Computed values

[optB86b-vdW] parallel bilayer of GaSe-type AlTe on InSe in AbbA AbbA stacking, site order bottom to top, uppercase = anion, coherently strained layers (remark: not checked against measurements; sensitive to the choice of valence shells): stacking energy relative to AbbA BccB = 90.15 meV per unit cell, d_int (distance between the layers' facing atomic planes) = 3.965 Å
[optB86b-vdW] parallel bilayer of InSe in AbbA AbbA stacking, in-plane lattice strained -4% along both axes, site letters run upward, cations lowercase and anions uppercase (remark: not checked against measurements; sensitive to the choice of valence shells): stacking energy relative to AbbA BccB = 75.25 meV per unit cell, d_int (distance between the layers' facing atomic planes) = 3.739 Å
[r²SCAN+rVV10] bilayer of GaSe-type In2SSe (Se-In-In-S from the bottom) on InSe with its upper layer shifted 5/6 of the cell's long diagonal from AbbA AbbA stacking, sites lettered from the bottom, anions in capitals, strained to a common lattice, AbbA BccB is at 1/3 (remark: not checked against measurements): stacking energy relative to AbbA BccB = 52.05 meV per unit cell, d_int (distance between the layers' facing atomic planes) = 3.558 Å, electrostatic potential step Δφ across the slab (vacuum above minus below) = -175.3 mV
[r²SCAN+rVV10] midpoint structure between the AbbA BccB and AbbA CaaC registries of R-stacked bilayer GaSe, site letters run upward through the stack, cations lowercase and anions uppercase (remark: not checked against measurements): stacking energy relative to AbbA BccB = 13.75 meV per unit cell, d_int (distance between the layers' facing atomic planes) = 3.427 Å